First-principles data

TlCaMoCl6 [P-31c] by r²SCAN+U+rVV10 -> energy above hull (E_hull) 28 meV per atom, mass per unit volume 3.44 g/cm^3, formation energy E_f calculated with spin–orbit coupling (SOC) -1.714 eV per atom